First-principles data

the reaction 1/2 [RhCl(PF3)2]2(g) + 1/2 chd(g) → Rh(s) + 1/2 C6H6(g) + 2 PF3(g) + HCl(g), chd: 1,3-cyclohexadiene / ωB97M-V with measured sublimation enthalpies (remark: this method missed its lab check) / reaction enthalpy at 298 K: 0.45 eV
missing O atom near the interface of amorphous HfO2 with amorphous InGa3Zn2O8, 5.5 Å into the amorphous HfO2 from interface 2, total charge 0, reaction: the O vacancy + H2 → 2 H on its cations / r2SCAN meta-GGA (remark: one path at one site in one model; the H2 is bound to the site; may include a change elsewhere in the stack; more than one step, with one saddle converged; a lower spin state wasn't relaxed; not checked against measurements) / energy of the transition state relative to the neutral site alone and H2 in the gas: 0.94 eV
Cd-doped polar orthorhombic ZrO2 (Pca2₁) with Cd on 6.25% of cation sites and charge-compensating vacancies on 3.12% of O sites, at zero stress, single quasirandom Zr30Cd2O62 supercell without domain walls, tensor axes: 1 long axis, 3 along P (P = 0 in fluorite) / HSE06 hybrid DFT (remark: not checked against measurements) / piezoelectric constant e33: -0.96 C/m² / piezoelectric constant e31: -1.43 C/m² / piezoelectric constant e32: -1.59 C/m² / piezoelectric constant e15: -0.21 C/m² / piezoelectric constant e24: 0.53 C/m²
a-SiO2 (4.1 OH/nm²), H2O adsorbed on a full inhibitor layer of benzotriazole (bound by benzotriazole + OH* → C6H4N3* + H2O; 2.1 per nm²), supercell area of 1.45 nm² / HSE06-D3(BJ)//r²SCAN+rVV10 (remark: r2SCAN+rVV10 missed its lab check on layers' densities and losses; one patch of a glass that a learned potential made; the slab has a lower form) / molecular adsorption energy (negative if bound): -0.63 eV